DFT results

| compound | space group | system | functional | remark | result | experimental value |
|---|---|---|---|---|---|---|
| HfTi3N4 | Pm-3m | - | vdW-DF-C09 | - | heat of formation -2.25 eV/atom | - |
| GdErV2O8 (gadolinium erbium vanadium oxide) | #119 | - | HSE06 | - | largest local spin magnetic moment μ_spin 6.892 Bohr magnetons | - |
| MgCoO2 (magnesium cobalt oxide) | #123 | - | PBEsol | - | average volume per atom 9.5 Å^3/atom | - |
| Ca2AsCl | #156 | - | PBEsol | - | static dielectric constant κ 9.9 | - |
| SrCaTi2O6 (strontium calcium titanium oxide) | #121 | ε_biax = -2.4% in the (001) plane | r2SCAN | - | lowest zone-centre optic mode frequency (negative when imaginary) -109.5 cm⁻¹; average high-frequency dielectric constant 5.638; static refractive index n(0) averaged over directions 2.374; linear birefringence (e-ray index minus o-ray index) -0.026 | - |
| ferroelectric orthorhombic HfO2 | - | - | HSE06@PBE | - | calculated band-gap energy 6.37 eV | HfO2 (phase not stated): band gap = 5.6 eV |
| B4N3As | #44 | - | LDA | - | calculated band-gap energy 0.35 eV | - |
| GdGa3O6 | Cm | - | MACE-MPA-0+D3(BJ) (machine-learned potential) | - | lowest zone-centre optic mode frequency (negative when imaginary) 52.32 cm⁻¹ | - |
| Na-Au-Tl compound Na4AuTl3 | #115 | - | PBEsol | doubtful: it relaxed to a cell whose proportions differ from the given one's by over 8% | average volume per atom 24.1 Å^3/atom | - |
| BaSrTiSnO6 | Pmmm | at 7.5 GPa | PET-OMat-S+D3(BJ) (machine-learned potential) | - | average volume per atom 12.7 Å^3/atom | - |
| matlockite-type PbFBr | - | in the unit cell of PbFCl | PBE | - | hole effective mass (harmonic mean over directions) 0.998 m_e | - |
| AuGaTe2 | P-3m1 | on the lattice of AuAlTe2 | PBEsol | - | density of states within about 0.2 eV of the Fermi energy 0.419 states/eV per atom; mean magnitude of the group velocity on the Fermi surface 7.683 10⁵ m/s | - |
| Hf2CoNi2Si4 (hafnium cobalt nickel silicide) | #44 | - | MS2 | - | average volume per atom 15.2 Å^3/atom | - |
| InAlO3 (indium aluminum oxide) | #167 | - | PBEsol | - | Debye temperature from elastic constants 539.0 K | - |
| Ge2SSe | - | 2D sheet | PBE | - | electron affinity (EA) 3.24 eV | - |
| W3HfSe6Te2 | #156 | - | PBE | - | density of states within about 0.4 eV of the Fermi energy 0.140 states/eV per atom | - |